Simulation summary

Compound, Symmetry, Method, Result
NiNp3O10, P-1, r2SCAN+U, Ni-projected spin moment magnitude from a calculation with spin-orbit coupling 1.66 μB
Tl3YPu2Se6, C2/m, r2SCAN+rVV10, normalized first moment of the occupied Pu 5f projected density of states about the VBM -0.57 eV; per-atom electron population of the occupied Se(4p) states 4.5; normalized first moment of the occupied Se 4p projected density of states about the VBM -2.45 eV
Ruddlesden–Popper LiLaTiO4, -, HSE06, computed energy gap 4.0 eV
BaSr2Au6, P6/mmm, r2SCAN, electric field gradient V_zz at Ba 1.38 ×10²¹ V/m²; EFG asymmetry (Ba) 0.00; Ba NQCC (absolute value) 7.86 MHz; highest-frequency Ba NQR line 3.93 MHz; electric field gradient V_zz at Sr -0.71 ×10²¹ V/m²; EFG asymmetry (Sr) 0.00